First-principles data

r²SCAN+rVV10 predicts that the removal of one surface atom as Ni(g) on Ni(111) slab, initially bare, with Cl surface coverage of 19.2 atoms per square nanometre (surface area of 0.62 nm² per cell) (remark: not checked against measurements; a lower structure may exist; a rebuilt layer, which a real surface needn't reach; an upper bound) has a removal energy (at the easiest site found, with any ligands taken from the surface) of 4.89 eV.

RPBE//r²SCAN+rVV10 gives the removal of one surface atom as PdCl2(g) on Pd(110) slab, initially bare, with Cl surface coverage of 7.0 atoms per square nanometre (surface area of 0.86 nm² per cell) (remark: not checked against measurements; an upper bound; its electronic state is in doubt; r2SCAN+rVV10's magnetism here may be an artefact) a removal energy (at the easiest site found, with any ligands taken from the surface) of 2.08 eV.

HSE06//r²SCAN+rVV10 gives the removal of one surface atom as SiBr2(g) on bare buckled-dimer Si(100), p(2×2) cell, following HBr adsorption to 5.1 × 10¹⁴ molecules cm⁻² (surface area of 1.18 nm² per cell) (remark: not checked against measurements; a rebuilt layer, which a real surface needn't reach; an upper bound) a removal energy (at the easiest site found, with any ligands taken from the surface) of 3.05 eV.

RPBE//r²SCAN+rVV10 gives the removal of one surface atom as GaCl3(g) on initially bare GaAs(110), after adsorbing 11.8 Cl per nm² (1.35 nm² cell) (remark: not checked against measurements; a rebuilt layer, which a real surface needn't reach; an upper bound) a removal energy (at the easiest site found, with any ligands taken from the surface) of -0.66 eV.

HSE06//r²SCAN+rVV10 gives the removal of one surface atom as PF3(g) on initially bare InP(110), after adsorbing 4.1 F per nm² (1.47 nm² cell) (remark: not checked against measurements; a rebuilt layer, which a real surface needn't reach; an upper bound) a removal energy (at the easiest site found, with any ligands taken from the surface) of 0.39 eV.

RPBE//r²SCAN+rVV10 gives the removal of one surface atom as GeI(g) on H-passivated Ge(111) (one H per top Ge atom) in which 4.8 H/nm² have been swapped for I (surface area of 1.25 nm² per cell) (remark: not checked against measurements; an upper bound) a removal energy (at the easiest site found, with any ligands taken from the surface) of 2.63 eV.

rev-vdW-DF2//r²SCAN+rVV10 gives the removal of one surface atom as Ru(g) on initially clean RuAl(110) after adsorption of 8.0 I atoms per nm² (surface area of 1.00 nm² per cell) (remark: not checked against measurements; an upper bound; r2SCAN+rVV10's magnetism here may be an artefact) a removal energy (at the easiest site found, with any ligands taken from the surface) of 7.59 eV.

r²SCAN+rVV10 gives the removal of one surface atom as AlCl(g) on Al(110) slab, initially bare, with Cl surface coverage of 2.2 atoms per square nanometre (surface area of 0.90 nm² per cell) (remark: not checked against measurements; an upper bound) a removal energy (at the easiest site found, with any ligands taken from the surface) of 2.59 eV.

rev-vdW-DF2//r²SCAN+rVV10 predicts that the removal of one surface atom as SiF(g) on 4H-SiC(0001), with one H on each top Si atom, after adsorbing 3.1 HF per nm² (surface area of 0.98 nm² per cell) (remark: not checked against measurements; a rebuilt layer, which a real surface needn't reach; an upper bound; on the hexagonally stacked one of this polytype's two terraces) has a removal energy (at the easiest site found, with any ligands taken from the surface) of 8.58 eV.

rev-vdW-DF2//r²SCAN+rVV10 gives the removal of one surface atom as InBr3(g) on initially bare bixbyite In2O3(111), after replacing 1.7 O per nm² by 2 Br each (1.78 nm² cell) (remark: not checked against measurements; an upper bound) a removal energy (at the easiest site found, with any ligands taken from the surface) of 4.69 eV.

rev-vdW-DF2//r²SCAN+rVV10 gives the removal of one surface atom as Ni(g) on initially clean NiAl(110) after adsorption of 26.0 O atoms per nm² (surface area of 0.92 nm² per cell) (remark: not checked against measurements; a rebuilt layer, which a real surface needn't reach; an upper bound) a removal energy (at the easiest site found, with any ligands taken from the surface) of 5.98 eV.

rev-vdW-DF2//r²SCAN+rVV10 predicts that the removal of one surface atom as Ag(g) on Ag(111) slab, initially bare, with I surface coverage of 3.5 atoms per square nanometre (surface area of 0.86 nm² per cell) (remark: not checked against measurements; an upper bound) has a removal energy (at the easiest site found, with any ligands taken from the surface) of 3.13 eV.

r²SCAN+rVV10 gives the removal of one surface atom as H2O(g) on surface formed by adsorbing 1.6 HF per nm² on fluorinated rutile SnO2(110) with terminal and bridging F coverages of 4.7 and 4.7 nm⁻², respectively (surface area of 1.29 nm² per cell) (remark: not checked against measurements; an upper bound; sensitive to the slab's thickness) a removal energy (at the easiest site found, with any ligands taken from the surface) of 4.20 eV.

rev-vdW-DF2//r²SCAN+rVV10 predicts that the removal of one surface atom as SiF4(g) on otherwise clean, siloxane-terminated (0001) surface of α-quartz SiO2 at an adsorbed HF coverage of 7.0 nm⁻² (surface area of 1.44 nm² per cell) (remark: not checked against measurements; a rebuilt layer, which a real surface needn't reach; an upper bound) has a removal energy (at the easiest site found, with any ligands taken from the surface) of 2.08 eV.

r²SCAN+rVV10 predicts that the removal of one surface atom as AlCl3(g) on initially bare AlN(10-10), after adsorbing 4.3 Cl per nm² (0.93 nm² cell) (remark: not checked against measurements; a rebuilt layer, which a real surface needn't reach; an upper bound) has a removal energy (at the easiest site found, with any ligands taken from the surface) of 7.30 eV.

rev-vdW-DF2//r²SCAN+rVV10 predicts that the removal of one surface atom as AlCl3(g) on α-Al2O3(0001) (initially bare) at a coverage of 2.9 HCl/nm² (surface area of 1.37 nm² per cell) (remark: not checked against measurements; an upper bound) has a removal energy (at the easiest site found, with any ligands taken from the surface) of 7.10 eV.

HSE06//r²SCAN+rVV10 predicts that the removal of one surface atom as TaF5(g) on rearranged form of amorphous Ta2O5 with OH, after adsorbing 4.7 HF per nm² (1.27 nm² cell) (remark: not checked against measurements; a rebuilt layer, which a real surface needn't reach; an upper bound; one patch of a glass that a learned potential made) has a removal energy (at the easiest site found, with any ligands taken from the surface) of 3.87 eV.

r²SCAN+rVV10 predicts that the removal of one surface atom as MoF6(g) on Mo(110) slab, initially bare, with F surface coverage of 10.7 atoms per square nanometre (surface area of 0.84 nm² per cell) (remark: not checked against measurements; an upper bound) has a removal energy (at the easiest site found, with any ligands taken from the surface) of 8.02 eV.

RPBE//r²SCAN+rVV10 gives the removal of one surface atom as H2O(g) on HF/m-ZrO2(-111) at a coverage of 5.3 HF per nm², starting from the clean surface (surface area of 1.33 nm² per cell) (remark: not checked against measurements; a rebuilt layer, which a real surface needn't reach; an upper bound) a removal energy (at the easiest site found, with any ligands taken from the surface) of 0.62 eV.

r²SCAN+rVV10 gives the removal of one surface atom as Cu(g) on Cu(100) slab, initially bare, with H surface coverage of 11.8 atoms per square nanometre (surface area of 1.01 nm² per cell) (remark: not checked against measurements; an upper bound) a removal energy (at the easiest site found, with any ligands taken from the surface) of 4.34 eV.

RPBE//r²SCAN+rVV10 predicts that the removal of one surface atom as Au(g) on Au(100) slab, initially bare, with Br surface coverage of 5.9 atoms per square nanometre (surface area of 1.34 nm² per cell) (remark: not checked against measurements; an upper bound) has a removal energy (at the easiest site found, with any ligands taken from the surface) of 2.58 eV.

rev-vdW-DF2//r²SCAN+rVV10 predicts that the removal of one surface atom as GeBr4(g) on initially bare Si0.5Ge0.5(100), with buckled dimers (p(2×2)), after adsorbing 4.9 Br per nm² (surface area of 1.23 nm² per cell) (remark: not checked against measurements; an upper bound; one random arrangement of the alloy) has a removal energy (at the easiest site found, with any ligands taken from the surface) of 5.74 eV.

RPBE//r²SCAN+rVV10 gives the removal of one surface atom as H2O(g) on initially clean anatase TiO2(101) after adsorption of 2.6 HBr/nm² (surface area of 1.16 nm² per cell) (remark: not checked against measurements; an upper bound) a removal energy (at the easiest site found, with any ligands taken from the surface) of 0.60 eV.

RPBE//r²SCAN+rVV10 gives the removal of one surface atom as SiH4(g) on rearranged form of bare C54-TiSi2(001), after adsorbing 23.0 H per nm² (1.57 nm² cell) (remark: not checked against measurements; a rebuilt layer, which a real surface needn't reach; an upper bound) a removal energy (at the easiest site found, with any ligands taken from the surface) of 0.08 eV.